First-principles data

S substituting for Cu at the Σ9 (221)[1-10] symmetric tilt grain boundary in fcc Cu, one S atom per 0.39 nm² of boundary, pulled along its normal at 0 K with the lateral lattice held, 80-site bicrystal 5.1 Å across at its narrowest with boundaries 12 Å apart; r2SCAN; mean lateral stress at the peak normal stress (tension positive) 6.9 GPa; shear stress on the boundary plane at the highest normal stress 0.3 GPa